Relaxed structures from a DFT study of an O vacancy near the interface of amorphous La2O3 on amorphous HfO2

They can include metastable forms and reference structures, such as a clean host or a free molecule. Learned potentials proposed many of the starting structures, and made any amorphous part.

A periodic cell (Hf40La36O133, charge -2), relaxed in r2SCAN:
209
Lattice="11 0 0 0 11 0 0 0 24.8596" pbc="T T T"
La 2.044 9.163 0.072
La 1.298 4.719 0.172
O 4.473 6.116 0.31
Hf 9.709 7.105 0.292
O 8.283 2.099 0.376
O 0.623 7.343 0.832
La 7.626 10.54 0.864
O 0.752 10.817 0.887
La 4.369 1.919 1.052
La 7.604 4.359 1.401
O 8.935 8.531 1.411
O 0.344 3.046 1.465
O 5.95 8.562 1.567
O 9.478 5.684 1.742
O 2.951 8.472 2.088
O 6.023 0.582 2.262
O 3.719 3.781 2.342
La 4.038 5.996 2.803
La 0.784 0.803 2.959
O 6.396 5.705 3.031
O 3.268 0.807 3.15
La 4.599 9.766 3.218
La 0.79 7.973 3.263
O 9.526 0.154 3.422
La 7.746 7.692 3.353
O 8.178 3.468 3.494
La 10.639 4.288 3.614
O 1.594 5.903 3.777
La 7.592 1.232 3.979
O 1.007 2.602 4.521
La 3.491 2.77 4.521
O 9.753 7.845 4.461
O 6.656 9.393 4.498
O 1.117 10.004 4.457
O 4.301 4.956 5.021
O 3.908 8.257 5.052
La 6.637 4.523 5.212
O 5.805 2.273 5.256
La 9.89 10.065 5.676
O 10.02 4.376 5.822
O 7.349 6.647 5.803
O 8.49 0.915 6.183
La 2.678 10.45 6.212
La 2.628 6.417 6.32
O 0.691 7.672 6.537
La 5.749 8.256 6.543
La 9.631 6.556 6.617
O 2.851 1.946 6.731
La 0.502 2.647 6.885
O 5.094 10.471 7.134
O 0.593 10.867 7.166
La 6.584 1.248 7.415
O 1.663 4.565 7.632
O 9.079 8.832 7.646
O 4.312 5.849 7.918
O 3.048 8.741 7.863
O 6.458 3.527 8.014
La 3.898 3.514 8.278
La 0.659 8.864 8.554
O 9.609 6.032 8.941
O 5.922 8.144 9.109
O 0.476 2.4 9.306
La 4.356 9.98 9.394
O 7.43 0.281 9.536
O 4.452 1.389 9.565
La 7.681 4.869 9.595
La 8.057 8.965 9.707
La 0.544 4.949 9.951
La 3.958 6.621 10.02
O 1.688 7.109 10.035
O 2.088 10.344 10.04
La 9.695 1.052 10.218
O 2.861 4.067 10.391
O 10.235 9.674 10.398
O 9.13 3.446 10.581
La 2.132 1.481 10.709
O 5.875 4.135 11.153
La 6.106 1.831 11.32
O 3.916 8.59 11.585
O 7.759 6.033 11.732
La 1.28 8.887 11.802
O 8.347 1.24 12.164
O 0.091 1.429 12.231
O 7.618 9.589 12.329
O 3.842 1.685 12.367
O 4.384 5.906 12.39
O 10.758 7.114 12.356
O 0.898 4.678 12.462
La 9.598 3.299 12.93
La 3.099 3.934 12.875
Hf 6.341 5.189 12.885
La 8.644 7.709 13.117
O 2.024 10.777 13.213
O 7.161 3.351 13.384
Hf 4.209 7.719 13.36
Hf 8.032 0.013 13.643
O 6.007 0.79 13.607
O 2.196 7.526 13.59
O 6.202 7.211 13.74
Hf 0.688 6.221 13.869
Hf 3.865 0.387 14.002
O 9.899 9.964 14.038
Hf 0.411 0.65 14.15
O 4.409 9.458 14.421
O 5.143 4.411 14.533
O 9.592 1.576 14.605
O 1.322 2.358 14.668
O 10.558 4.603 14.77
O 7.918 5.802 14.759
O 2.324 5.13 14.941
O 4.143 2.023 15.044
Hf 6.249 2.485 14.998
O 10.335 7.366 15.01
O 7.733 9.006 15.409
O 4.393 7.091 15.53
O 7.487 0.81 15.663
Hf 6.618 7.109 15.808
O 2.713 10.893 15.892
Hf 1.117 3.784 16.036
Hf 9.769 9.031 15.992
O 8.015 3.375 16.144
Hf 4.1 5.046 16.191
Hf 9.238 5.247 16.226
O 10.991 10.935 16.161
Hf 3.957 9.107 16.412
O 5.112 0.049 16.465
Hf 9.22 1.504 16.756
O 5.456 2.911 16.866
O 2.93 3.503 16.881
O 0.277 5.695 16.946
O 8.514 7.025 17.026
Hf 6.831 10.304 17.049
O 5.956 5.565 17.088
O 2.196 8.381 17.119
O 5.797 8.514 17.148
Hf 3.771 1.559 17.153
O 10.635 2.968 17.176
O 8.841 10.437 17.411
Hf 1.448 10.338 17.548
O 10.851 8.842 17.734
O 3.323 6.128 17.859
O 1.838 1.389 17.994
Hf 6.928 3.641 18.077
O 7.784 1.757 18.226
O 8.639 4.777 18.181
Hf 1.292 6.738 18.3
O 3.472 10.267 18.254
O 10.103 1.015 19.003
O 1.438 4.539 18.997
O 6.215 10.326 18.976
O 4.605 1.63 19.14
Hf 4.872 6.146 19.135
O 8.383 8.482 19.141
Hf 0.611 2.642 19.172
Hf 8.745 6.471 19.19
O 5.169 4.196 19.27
Hf 9.838 9.946 19.289
O 0.919 10.292 19.548
O 10.639 6.886 19.581
Hf 4.436 10.764 19.945
O 7.266 3.31 20.067
O 4.724 7.907 20.078
Hf 6.632 8.62 20.119
Hf 8.515 1.765 20.393
O 10.029 3.174 20.365
O 1.971 7 20.399
O 1.788 2.577 20.783
Hf 5.343 2.798 20.782
Hf 2.398 4.797 20.802
O 8.514 10.673 20.776
O 10.363 9.035 21.169
O 3.149 9.637 21.19
O 9.03 5.76 21.288
O 5.715 9.947 21.387
O 0.571 5.106 21.464
Hf 1.228 9.915 21.482
O 4.131 1.067 21.658
O 6.708 1.565 21.693
O 7.532 7.892 21.732
Hf 10.964 6.989 21.808
Hf 3.52 7.516 21.779
O 3.765 3.601 21.851
Hf 10.07 4.019 22.298
O 6.16 4.181 22.302
O 9.085 2.149 22.448
Hf 7.378 5.911 22.511
Hf 8.593 9.473 22.519
O 1.091 0.461 22.634
O 1.474 8.224 22.639
Hf 2.507 2.012 22.71
O 5.378 6.612 22.713
O 2.829 5.818 22.792
Hf 5.002 10.67 23.111
O 0.662 3.104 23.32
O 9.699 7.966 23.276
Hf 7.251 2.51 23.498
O 8.388 4.349 23.512
Hf 4.525 4.771 23.541
O 10.65 5.692 23.653
O 4.164 8.805 23.68
O 6.754 9.396 23.798
O 9.149 10.663 23.934
O 3.358 0.533 24.097
O 6.052 0.932 24.238
O 3.13 3.322 24.258
La 10.516 1.413 24.55
O 7.453 6.62 24.462
Hf 5.694 7.716 24.635
O 5.846 3.597 24.755

A periodic cell (Hf40La36O133, charge +1, net moment 1 μB), relaxed in r2SCAN:
209
Lattice="11 0 0 0 11 0 0 0 24.8596" pbc="T T T"
La 2.052 9.13 0.094
O 4.397 6.166 0.269
O 8.324 2.119 0.384
Hf 9.732 7.071 0.429
La 1.346 4.592 0.482
O 0.637 7.364 0.905
O 0.76 10.776 0.886
La 7.661 10.541 0.955
La 4.371 1.95 1.116
O 0.317 2.938 1.528
La 7.606 4.359 1.486
O 8.934 8.497 1.498
O 5.939 8.599 1.595
O 9.535 5.609 1.803
O 2.952 8.498 2.079
O 6.017 0.615 2.256
O 3.488 3.866 2.284
La 4.002 6.049 2.844
La 0.724 0.794 2.972
O 6.34 5.708 3.026
O 3.24 0.862 3.121
La 4.561 9.805 3.241
La 0.761 7.988 3.334
O 9.433 0.142 3.359
La 7.676 7.709 3.443
O 8.134 3.481 3.566
La 10.561 4.285 3.733
O 1.533 5.896 3.815
La 7.528 1.244 4.031
La 3.382 2.813 4.518
O 9.711 7.853 4.498
O 6.593 9.437 4.516
O 1.081 10.031 4.488
O 0.915 2.573 4.561
O 4.238 4.951 5.01
O 3.849 8.221 4.999
O 5.702 2.275 5.254
La 6.557 4.522 5.301
La 9.84 10.094 5.678
O 7.286 6.683 5.812
O 9.951 4.386 5.902
O 8.449 0.94 6.213
La 2.647 10.529 6.234
La 2.546 6.435 6.304
O 0.629 7.684 6.554
La 5.628 8.249 6.562
La 9.557 6.587 6.657
O 2.777 1.983 6.751
La 0.399 2.643 6.927
O 5.064 10.503 7.131
O 0.537 10.944 7.174
La 6.523 1.274 7.431
O 1.605 4.597 7.642
O 9.102 8.86 7.632
O 4.3 5.917 7.839
O 3.032 8.807 7.845
O 6.402 3.623 7.866
La 3.865 3.567 8.209
La 0.62 8.944 8.523
O 9.47 5.986 9.001
O 5.862 8.132 9.105
O 0.255 2.516 9.342
La 4.338 10.071 9.413
O 4.463 1.486 9.503
O 7.3 0.237 9.579
La 7.539 4.826 9.561
La 7.998 8.95 9.649
La 0.558 5.053 9.879
La 3.973 6.701 9.948
O 1.671 7.138 9.954
O 2.044 10.426 9.998
La 9.574 0.989 10.239
O 2.799 4.128 10.314
O 10.189 9.607 10.427
La 2.023 1.567 10.599
O 8.476 3.064 10.585
O 5.744 4.196 11.163
La 6.139 1.882 11.297
O 3.856 8.648 11.514
La 1.309 8.825 11.721
O 8.014 5.626 11.949
O 10.977 1.522 12.104
O 7.454 9.335 12.123
O 3.734 1.754 12.269
O 4.399 6.014 12.318
O 10.792 7.05 12.324
O 8.375 1.093 12.42
O 0.818 4.587 12.452
La 3.149 4.018 12.679
La 9.367 3.39 12.863
Hf 6.283 5.183 12.912
La 8.688 7.575 13.015
O 1.859 10.674 13.162
Hf 4.235 7.82 13.317
O 7.016 3.27 13.392
O 2.253 7.401 13.521
Hf 7.64 10.68 13.544
O 5.859 0.766 13.579
O 6.238 7.225 13.619
Hf 0.743 6.137 13.812
Hf 0.209 0.57 13.865
O 9.726 9.987 13.944
Hf 3.572 0.625 13.964
O 1.73 1.995 14.343
O 4.257 9.677 14.281
O 5.146 4.587 14.553
O 10.206 2.133 14.799
O 7.844 5.765 14.843
O 10.605 4.715 14.938
O 2.261 4.851 14.886
Hf 6.278 2.337 15.025
O 10.394 7.328 14.999
O 4.221 2.207 15.056
O 7.518 9.168 15.185
O 4.436 7.347 15.436
O 7.71 0.769 15.48
Hf 0.968 3.293 15.633
Hf 6.527 7.154 15.709
Hf 9.685 9.052 15.908
O 2.801 0.084 15.954
O 10.993 10.911 15.967
O 8.001 3.196 16.116
Hf 3.931 4.684 16.126
Hf 9.365 5.769 16.242
Hf 4.03 9.276 16.281
O 5.332 0.284 16.424
Hf 9.351 1.47 16.615
O 8.439 7.486 16.667
O 2.672 3.242 16.849
O 2.284 8.534 16.941
O 5.404 3.094 16.967
Hf 6.912 10.296 17.008
O 5.804 8.587 17.145
Hf 3.819 1.536 17.218
O 10.849 2.725 17.306
O 5.838 5.657 17.264
O 8.91 10.476 17.405
O 0.034 5.997 17.502
O 3.061 6.038 17.469
O 10.89 8.762 17.547
Hf 1.408 10.4 17.457
Hf 7.167 3.677 17.891
O 8.698 5.027 18.094
O 3.638 10.312 18.184
O 1.971 1.209 18.295
O 8.2 1.87 18.308
Hf 1.385 7.239 18.253
Hf 4.552 6.221 18.783
O 6.287 10.421 18.95
O 1.135 4.37 19.143
O 8.502 8.403 19.079
O 4.648 1.717 19.179
Hf 0.625 2.324 19.267
Hf 9.946 9.779 19.265
Hf 10.276 5.27 19.432
O 1.091 9.708 19.424
O 4.38 4.523 19.71
O 10.313 0.841 19.889
O 7.045 3.383 19.875
O 2.788 6.749 19.921
O 0.063 7.098 19.885
Hf 4.503 10.801 19.916
O 5.272 7.535 20.106
Hf 6.919 8.788 20.084
O 9.926 3.373 20.281
Hf 8.466 1.718 20.456
Hf 5.311 2.838 20.794
Hf 2.453 4.66 20.77
O 8.302 10.506 20.765
O 1.812 2.608 20.892
O 3.227 9.512 20.991
O 0.615 5.187 21.441
O 9.184 5.713 21.372
O 10.373 9.139 21.364
Hf 1.288 9.867 21.41
O 5.676 9.871 21.384
O 4.143 1.025 21.67
O 6.719 1.618 21.676
O 7.618 7.829 21.718
Hf 3.835 7.655 21.779
O 3.795 3.527 21.997
Hf 10.88 7.059 22.049
O 6.229 4.25 22.303
O 9.118 2.2 22.418
Hf 10.163 4.033 22.436
O 3.096 5.87 22.402
O 1.613 8.131 22.464
O 1.222 0.391 22.633
Hf 7.476 5.94 22.605
Hf 8.567 9.474 22.577
Hf 2.551 1.986 22.811
O 5.489 6.657 22.761
Hf 5.062 10.706 23.125
O 0.72 3.082 23.409
O 9.64 7.951 23.422
Hf 7.294 2.537 23.55
O 8.476 4.37 23.594
Hf 4.572 4.779 23.586
O 4.174 8.803 23.607
O 10.763 5.694 23.735
O 6.748 9.391 23.826
O 9.112 10.696 23.959
O 3.441 0.554 24.161
O 6.117 0.96 24.23
O 3.149 3.382 24.339
La 10.546 1.354 24.56
O 7.451 6.599 24.559
Hf 5.717 7.729 24.688
O 5.883 3.626 24.763

A periodic cell (Hf40La36O133, charge +2), relaxed in r2SCAN:
209
Lattice="11 0 0 0 11 0 0 0 24.8596" pbc="T T T"
La 2.057 9.102 0.117
O 4.404 6.154 0.264
O 8.337 2.116 0.354
Hf 9.732 7.054 0.432
La 1.351 4.578 0.505
O 0.637 7.344 0.909
O 0.766 10.762 0.878
La 7.677 10.534 0.975
La 4.366 1.942 1.12
O 0.321 2.917 1.52
La 7.604 4.34 1.487
O 8.928 8.477 1.495
O 5.939 8.591 1.594
O 9.542 5.58 1.788
O 2.956 8.473 2.09
O 6.017 0.613 2.243
O 3.469 3.861 2.269
La 4 6.041 2.848
La 0.714 0.779 2.971
O 6.338 5.696 3.021
O 3.239 0.855 3.108
La 4.56 9.799 3.244
O 9.411 0.13 3.32
La 0.757 7.975 3.348
La 7.668 7.701 3.451
O 8.13 3.466 3.563
La 10.553 4.271 3.739
O 1.528 5.882 3.82
La 7.518 1.229 4.039
La 3.373 2.803 4.517
O 9.706 7.847 4.499
O 6.589 9.439 4.512
O 1.073 10.026 4.491
O 0.906 2.556 4.561
O 4.233 4.938 5.008
O 3.849 8.218 5.002
O 5.694 2.267 5.26
La 6.556 4.513 5.3
La 9.839 10.086 5.685
O 7.282 6.679 5.809
O 9.946 4.38 5.904
O 8.456 0.935 6.21
La 2.646 10.523 6.238
La 2.543 6.43 6.299
O 0.628 7.686 6.552
La 5.626 8.243 6.568
La 9.555 6.583 6.655
O 2.772 1.979 6.754
La 0.394 2.635 6.928
O 5.072 10.501 7.139
O 0.537 10.937 7.181
La 6.533 1.269 7.437
O 1.606 4.594 7.639
O 9.102 8.86 7.642
O 4.306 5.925 7.831
O 6.405 3.621 7.862
O 3.033 8.81 7.851
La 3.878 3.571 8.189
La 0.622 8.936 8.527
O 9.48 5.984 8.995
O 5.867 8.133 9.113
O 0.251 2.515 9.35
La 4.345 10.072 9.413
O 4.474 1.492 9.505
O 7.313 0.24 9.595
La 7.549 4.825 9.551
La 8.002 8.946 9.656
La 0.566 5.058 9.861
La 3.981 6.701 9.943
O 1.682 7.139 9.959
O 2.046 10.429 10.005
La 9.589 0.977 10.256
O 2.813 4.135 10.301
O 10.191 9.598 10.447
La 2.043 1.578 10.564
O 8.474 3.057 10.591
O 5.75 4.205 11.161
La 6.16 1.889 11.288
O 3.863 8.653 11.52
La 1.32 8.835 11.724
O 8.01 5.671 11.92
O 0.015 1.507 12.125
O 7.475 9.372 12.161
O 3.727 1.744 12.276
O 4.407 6.018 12.335
O 10.803 7.064 12.334
O 0.824 4.596 12.446
O 8.415 1.098 12.452
La 3.153 4.023 12.65
La 9.4 3.397 12.844
Hf 6.301 5.203 12.899
La 8.703 7.597 13.014
O 1.857 10.642 13.22
Hf 4.242 7.831 13.315
O 7.061 3.298 13.368
O 2.264 7.41 13.54
O 5.878 0.812 13.591
O 6.243 7.25 13.623
Hf 7.65 10.712 13.58
Hf 0.752 6.147 13.813
Hf 0.215 0.58 13.89
Hf 3.574 0.618 13.962
O 9.741 10.011 14.043
O 4.298 9.684 14.287
O 1.732 1.98 14.373
O 5.18 4.527 14.544
O 10.192 2.139 14.811
O 7.848 5.801 14.811
O 10.612 4.716 14.925
O 2.272 4.839 14.873
Hf 6.27 2.41 14.992
O 10.404 7.329 15.016
O 4.212 2.186 15.079
O 7.526 9.198 15.234
O 7.689 0.833 15.519
O 4.459 7.356 15.452
Hf 0.966 3.297 15.633
Hf 6.546 7.186 15.708
O 2.801 0.035 15.96
Hf 9.685 9.023 15.957
O 8.018 3.308 16.113
Hf 3.934 4.661 16.106
O 0.001 10.996 16.104
Hf 9.336 5.71 16.228
Hf 4.077 9.277 16.284
O 5.301 0.244 16.447
Hf 9.326 1.511 16.631
O 8.459 7.468 16.675
O 2.664 3.251 16.856
O 5.387 3.1 16.959
O 2.332 8.523 17.005
Hf 6.923 10.34 17.035
Hf 3.811 1.535 17.213
O 5.835 8.598 17.177
O 10.802 2.795 17.303
O 5.855 5.656 17.257
O 3.069 6.007 17.447
O 0.004 5.991 17.481
Hf 1.463 10.37 17.456
O 8.924 10.479 17.451
O 10.923 8.803 17.603
Hf 7.126 3.719 17.881
O 8.678 5.051 18.118
O 1.915 1.225 18.223
O 8.051 1.862 18.243
Hf 1.409 7.148 18.227
O 3.614 10.339 18.203
Hf 4.558 6.214 18.767
O 6.292 10.419 18.979
O 1.138 4.421 19.125
O 8.498 8.338 19.112
O 4.634 1.725 19.173
Hf 0.634 2.388 19.231
Hf 9.879 9.717 19.349
Hf 10.245 5.301 19.437
O 10.217 0.872 19.524
O 1.009 9.942 19.453
O 4.397 4.52 19.696
O 7.065 3.406 19.876
O 2.791 6.724 19.898
O 0.093 7.124 19.874
Hf 4.509 10.81 19.925
O 5.27 7.509 20.11
Hf 6.889 8.76 20.096
O 9.933 3.37 20.249
Hf 8.448 1.751 20.384
Hf 5.319 2.843 20.787
Hf 2.462 4.669 20.766
O 8.338 10.493 20.75
O 1.801 2.615 20.872
O 3.225 9.481 20.946
O 0.617 5.183 21.43
O 9.192 5.718 21.355
O 10.386 9.141 21.374
O 5.672 9.847 21.393
Hf 1.315 9.862 21.423
O 6.725 1.603 21.628
O 4.142 1.011 21.668
O 7.614 7.821 21.718
Hf 3.842 7.645 21.795
O 3.795 3.518 21.983
Hf 10.898 7.046 22.066
O 6.229 4.236 22.293
O 9.127 2.183 22.36
Hf 10.175 4.018 22.424
O 3.101 5.861 22.392
O 1.628 8.114 22.47
O 1.214 0.395 22.607
Hf 7.478 5.925 22.597
Hf 8.555 9.464 22.597
Hf 2.554 1.99 22.805
O 5.493 6.644 22.759
Hf 5.06 10.699 23.134
O 0.725 3.073 23.399
O 9.64 7.945 23.419
Hf 7.308 2.519 23.527
O 8.486 4.353 23.564
Hf 4.579 4.763 23.592
O 4.176 8.791 23.605
O 10.768 5.687 23.723
O 6.754 9.379 23.829
O 9.113 10.691 23.961
O 3.436 0.551 24.148
O 6.128 0.954 24.209
O 3.151 3.376 24.328
O 7.457 6.579 24.55
La 10.556 1.343 24.561
O 5.893 3.611 24.747
Hf 5.728 7.715 24.693

A periodic cell (Hf40La36O133), relaxed in r2SCAN:
209
Lattice="11 0 0 0 11 0 0 0 24.8596" pbc="T T T"
La 2.017 9.121 0.109
O 8.302 2.056 0.338
O 4.365 6.087 0.291
La 1.306 4.583 0.413
Hf 9.654 7.077 0.358
O 0.557 7.4 0.858
La 7.627 10.506 0.864
O 0.673 10.752 0.866
La 4.358 1.89 1.083
La 7.602 4.306 1.44
O 0.286 2.938 1.496
O 8.864 8.495 1.459
O 5.884 8.496 1.613
O 9.484 5.63 1.772
O 2.902 8.463 2.085
O 6.002 0.545 2.214
O 3.529 3.795 2.299
La 3.995 5.984 2.83
La 0.709 0.778 2.952
O 6.339 5.65 3.02
O 3.227 0.807 3.108
La 4.547 9.752 3.232
La 0.721 7.959 3.292
O 9.458 0.118 3.411
La 7.662 7.665 3.415
O 8.14 3.425 3.532
La 10.552 4.253 3.702
O 1.522 5.875 3.776
La 7.515 1.185 4.002
La 3.394 2.764 4.511
O 9.695 7.828 4.489
O 6.586 9.399 4.501
O 1.07 9.996 4.466
O 0.919 2.551 4.554
O 4.229 4.911 5.015
O 3.848 8.215 5.03
O 5.714 2.236 5.239
La 6.566 4.486 5.271
La 9.839 10.065 5.673
O 7.279 6.648 5.805
O 9.962 4.368 5.876
O 8.422 0.894 6.192
La 2.638 10.499 6.213
La 2.545 6.419 6.293
O 0.623 7.665 6.569
La 5.649 8.239 6.567
La 9.556 6.562 6.651
O 2.784 1.968 6.757
La 0.424 2.638 6.934
O 5.071 10.497 7.132
O 0.535 10.924 7.161
La 6.537 1.262 7.435
O 1.625 4.579 7.641
O 9.08 8.828 7.668
O 4.294 5.94 7.838
O 6.401 3.612 7.852
O 2.999 8.839 7.855
La 3.883 3.565 8.212
La 0.608 8.936 8.535
O 9.53 5.909 8.964
O 5.853 8.165 9.106
O 0.291 2.496 9.376
La 4.316 10.092 9.405
O 4.481 1.489 9.525
O 7.351 0.259 9.604
La 7.576 4.812 9.561
La 7.985 8.962 9.694
La 0.585 5.055 9.905
La 3.986 6.714 9.956
O 1.69 7.153 9.965
O 2.02 10.455 10.025
La 9.617 0.982 10.31
O 2.843 4.144 10.322
O 10.183 9.589 10.46
O 8.536 3.087 10.626
La 2.055 1.59 10.655
O 5.773 4.183 11.181
La 6.193 1.888 11.336
O 3.869 8.675 11.515
La 1.321 8.855 11.743
O 7.922 5.848 11.788
O 0.034 1.487 12.198
O 7.5 9.438 12.211
O 3.786 1.75 12.31
O 4.437 6.037 12.328
O 10.812 7.042 12.308
O 8.439 1.122 12.477
O 0.87 4.582 12.451
La 3.209 4.036 12.703
La 9.467 3.356 12.923
Hf 6.341 5.243 12.891
La 8.72 7.633 13.033
O 1.906 10.657 13.241
Hf 4.254 7.852 13.322
O 7.116 3.34 13.374
O 2.269 7.438 13.52
O 5.934 0.84 13.633
O 6.242 7.287 13.635
Hf 7.7 10.751 13.655
Hf 0.768 6.161 13.813
Hf 0.276 0.573 13.999
Hf 3.64 0.614 14.002
O 9.792 10.023 14.105
O 4.344 9.68 14.312
O 1.792 2.007 14.397
O 5.198 4.538 14.532
O 7.895 5.834 14.689
O 10.222 2.128 14.873
O 10.64 4.703 14.889
O 2.302 4.907 14.888
Hf 6.323 2.49 15.031
O 10.437 7.329 14.987
O 4.276 2.167 15.105
O 7.568 9.225 15.264
O 4.435 7.329 15.435
O 7.733 0.942 15.581
Hf 1.045 3.347 15.644
Hf 6.542 7.15 15.715
O 2.838 0.022 15.989
Hf 9.699 8.951 16.007
O 8.053 3.543 16.137
O 0.075 0.051 16.164
Hf 4.007 4.773 16.167
Hf 9.301 5.57 16.209
Hf 4.082 9.252 16.319
O 5.3 0.212 16.485
O 8.466 7.383 16.64
Hf 9.41 1.51 16.775
O 2.735 3.315 16.866
O 5.416 3.116 16.974
O 2.321 8.51 17.013
O 5.829 5.642 17.138
O 5.857 8.571 17.144
Hf 6.937 10.342 17.055
Hf 3.864 1.554 17.227
O 10.84 2.942 17.276
O 0.01 5.986 17.431
O 8.934 10.459 17.414
O 3.169 6.072 17.517
Hf 1.498 10.372 17.512
O 10.96 8.834 17.634
Hf 7.089 3.86 17.938
O 1.993 1.267 18.191
O 7.964 1.925 18.198
O 8.72 5.068 18.154
Hf 1.447 7.072 18.221
O 3.622 10.256 18.272
Hf 4.667 6.285 18.934
O 6.366 10.246 18.984
O 10.219 1.003 19.067
O 1.179 4.475 19.112
O 8.589 8.365 19.099
O 4.725 1.619 19.17
Hf 0.703 2.446 19.156
Hf 9.855 9.808 19.335
Hf 10.267 5.316 19.437
O 0.995 10.08 19.531
O 4.413 4.52 19.758
O 7.067 3.427 19.899
O 0.103 7.125 19.86
Hf 6.815 8.34 19.898
O 2.722 6.642 20.004
Hf 4.625 10.688 19.959
O 4.777 7.924 20.132
O 9.991 3.363 20.24
Hf 8.472 1.826 20.316
O 8.581 10.791 20.715
Hf 5.306 2.809 20.776
Hf 2.449 4.678 20.812
O 1.796 2.597 20.859
O 9.171 5.694 21.34
O 3.244 9.658 21.267
O 0.578 5.197 21.424
O 10.322 9.128 21.359
O 5.941 9.891 21.429
Hf 1.259 9.891 21.472
O 6.778 1.641 21.599
O 7.541 7.738 21.621
O 4.213 1.026 21.661
Hf 3.67 7.615 21.861
O 3.784 3.494 21.998
Hf 10.784 7.076 22.034
O 6.197 4.173 22.33
O 9.142 2.21 22.357
Hf 10.153 4.027 22.412
Hf 8.346 9.523 22.403
O 2.978 5.792 22.528
Hf 7.413 5.881 22.527
O 1.548 8.105 22.485
O 1.115 0.437 22.62
O 5.393 6.592 22.717
Hf 2.556 1.962 22.79
Hf 5.013 10.602 23.084
O 9.456 7.947 23.344
O 0.707 3.09 23.397
Hf 7.285 2.49 23.478
O 8.451 4.335 23.555
Hf 4.548 4.717 23.596
O 10.71 5.715 23.723
O 4.13 8.731 23.665
O 6.688 9.303 23.848
O 8.999 10.687 23.799
O 3.371 0.503 24.119
O 6.076 0.901 24.141
O 3.123 3.316 24.34
La 10.496 1.315 24.484
O 7.38 6.515 24.517
Hf 5.678 7.651 24.695
O 5.862 3.551 24.767
